DFT results

Compound  Space group  Case  Method  Remark  ²⁷Al Fermi contact coupling A<sub>iso</sub> [MHz]  b(²⁷Al) = (A<sub>∥</sub> − A<sub>iso</sub>)/2 [MHz]
wurtzite AlN  P63mc  Hf on Al's site next to Sc on Al's site, charge 0, spin 1/2, about C1 symmetry, nucleus: Al with 4 N at 1.86 to 1.92 Å, 3.05 Å from the atom with the most spin  DD-PBE0 on HSE06 geometries  the isotropic part lacks core polarization  -3.49  4.89
theta-aluminum(III) oxide  -  Ga-for-Al substitution next to interstitial H, charge 0, spin 1/2, on the Al site with 4 O at a mean 1.77 Å, about C1 symmetry, nucleus: Al with 6 O at 1.82 to 2.02 Å, 4.32 Å from the atom with the most spin  PBEsol on HSE06 geometries  this charge is never the stable one; the isotropic part lacks core polarization  23.7  1.55